First-principles data

According to r²SCAN, a Ga atom (bonded to 4 O at 1.80 to 1.95 Å) in amorphous ternary oxide containing gallium and zinc in a mole ratio of 1 to 1 (pristine, quenched model 8) (remark: such values missed their lab check; a learned potential made the glass) has a ⁷¹Ga quadrupole coupling constant (C_Q) of -20.8 MHz and an electric-field-gradient (EFG) asymmetry η of 0.51.
According to r²SCAN, an O atom (bonded to 3 Ga; 3.81 Å from the defect) at interstitial H (charge +1; as a hydroxyl; nearest metals Ga at 2.4 Å, Ga at 2.4 Å, Zn at 2.6 Å, Zn at 2.7 Å and In at 2.8 Å) in amorphous In-Ga-Zn-O (In:Ga:Zn = 1:2:1) (remark: not checked against measurements; a learned potential made the glass; without the cell's charged background, about 0.2 eV higher per unit of positive charge; with the core hole its sign may differ) has an initial-state contribution to the O 1s binding energy shift from the average over O atoms in the defect-free film of 0.53 eV and an initial-state O 1s core-level shift (CLS) from the same atom's binding energy in the pristine structure of 0.25 eV.
According to RPBE//rev-vdW-DF2, the bond-breaking step MoO2Cl2* → MoO2Cl* + Cl* on aluminum-precovered molybdenum (321), 5.4 Al nm⁻² (1.11 nm² of surface per periodic cell) has a TS energy vs. gas-phase reactant of -2.66 eV.
At the optB88-vdW//rev-vdW-DF2 level, TiCl4 adsorbed on the Al-terminated Al3Ti(110) surface precovered with 17.1 Al atoms/nm² (1.4 nm² of surface per periodic cell) (remark: the same calculation in rev-vdW-DF2 missed its lab check on clean surfaces; includes a transfer of charge that depends on the cell, and is probably overstated; it binds differently on the clean surface) shows an adsorption energy difference from the bare surface (positive if weaker) of 1.69 eV.